cubic GaAs was studied in r²SCAN+D3(BJ), where its computed min. direct gap equals 1.013 eV. In experiments on it, the band gap is 1.5 eV (zincblende).
Within PBEsol, Mg$_{2}$Pb$_{2}$S$_{3}$Se (#160) is found to have a ΔH$_{f}$ of -0.8 eV atom⁻¹.
Ta$_{2}$O$_{5}$ (#65) was studied in HSE06, where its computed VBM–CBM gap equals 3.6 eV. In the lab, Ta2O5 (phase not stated) shows a band gap of 3.9 eV.
Within r2SCAN, V$_{4}$ReMo$_{3}$ (#69) is found to have a minimum optical phonon frequency ω$_{min}$ at the Γ point (imaginary modes negative) of 158.8 cm-1.
Within PET-OMat-S+D3(BJ) (machine-learned potential), Al4SbP3 (Amm2) is found to have a cell volume per atom of 22 Å^3/atom.
BaAgZnGa2 (I-4m2) was studied in r2SCAN, where its density equals 6.588 g cm⁻³, its avg. NN distance r$_{NN}$ equals 2.805 Å, its cell parameter a equals 4.670 Å, its lattice parameter c equals 10.40 Å and its ⟨d$_{NN}$⟩ (Ag site, 4-fold coordination) equals 2.675 Å.
HgTl$_{2}$SnI$_{4}$ (#12) was studied in PBEsol, where its electron effective mass m* equals 0.26 m_0.
WMo$_{2}$S$_{4}$Te$_{2}$ (#8) (+2% axial strain in the [010] direction) was studied in rVV10, where its energy difference ΔE with respect to the unstrained lattice equals 3.825 meV/atom and its uniaxial stress (tension positive) equals 2.844 GPa.